* SnBr2 (C2/m, no. 12), [100] axis strained by +1.5%, remaining dimensions unchanged: DD-PBE0+SOC calculated band gap 2.71 eV [expt.: unstrained SnBr2 (Pnma): band gap = 3.4 eV]
* BaSrAgAuO4 (P-1, no. 2): LDA (remark: doubtful: it includes the strain energy of another functional's geometry) ΔE_mix vs. C2/m Sr2AgAuO4 and C2/m Ba2AgAuO4 2.467 meV/atom
* Sr4MnPdO6 (C2/m, no. 12): PBEsol compression modulus 107 GPa
* Nb3IrRu2 (P4/mmm, no. 123): MS0 electronic DOS in a window of about ±0.2 eV centered on the Fermi energy 0.772 states/eV per atom